Computed values

rev-vdW-DF2 predicts that the elementary step SiH2F* → SiH2* + F* on the Si-terminated ZrSi2(021) surface, axes c < a < b has a d_TS(F-Si), breaking bond of 2.54 angstrom, an abs(ν_imag) at the TS, rigid slab of 151 cm⁻¹, a net adsorbate charge at the transition state from Bader analysis of -0.84 e and a zero-point energy correction to the forward activation energy of -0.05 eV.